DFT results

When Rb2Pt3USe6 in Fmmm, no. 69 is calculated with r²SCAN+rVV10, the hole mass (along b) is 1.9 m_e, the hole mass (along c) is 3.0 m_e and the hole mass (along a) is 4.4 m_e.

We ran r²SCAN on Tb2Re3Si5 in P4/mnc, no. 128 and found that its bulk modulus is 175 GPa.

We ran r²SCAN on La2RhSi3 in Fmmm, no. 69 and found that its mean Bader basin volume (La) is 21.9 Å³, its mean Bader basin volume (Rh) is 23.8 Å³ and its mean Bader basin volume (Si) is 21.0 Å³.

When 193Ir Mössbauer spectroscopy of Fe2Rh3Ir3 in Pmmm, no. 47 is calculated with r²SCAN, the mean isomer shift against Ir metal is 0.63 mm/s.

When Y4ZnGa3 in Pmm2, no. 25 is calculated with r²SCAN, the log moment slope with log volume is -1.23 and the hydrostatic bulk modulus is 68.6 GPa.

When Y3P2 in Pnma, no. 62 is calculated with r²SCAN, the resistivity times mean free path along worst axis is 77.5 ×10⁻¹⁶ Ω m².

When K3Ni2O4 in P21/m, no. 11 is calculated with r²SCAN+U shifted to the HSE06 gap, the theoretical onset above band gap is 0.08 eV, the onset of direct absorption at 10 per μm is 2.34 eV, the direct absorption at 589 nm is 0.00 per μm and the efficiency of an ideal solar cell 0.5 μm thick by direct absorption is 12.9 %.

We ran r²SCAN+U on AcVO3 in Imma, no. 74 and found that its electrons per atom (filled shells, O 2p) is 4.9 and its band centre from the valence band top (filled shells, O 2p) is -4.25 eV.